compound, symmetry, system, method, remark, formation energy [eV per atom]
SrPbPI, -, sheet, PBE, doubtful: it includes the strain energy of another functional's geometry, -0.99
Cd3ZnS2TeSe, "Pm, #6", "(3,3) superlattice", PET-MAD-S 1.6 (machine-learned potential), -, -0.72
vacancy-ordered double perovskite Cs2SnCl6, -, -, r2SCAN, doubtful: it includes the strain energy of another functional's geometry, -1.80
Cs2TlInCl6, "R3m, #160", "(2,2) superlattice", PET-OMAD-S (machine-learned potential), -, -1.47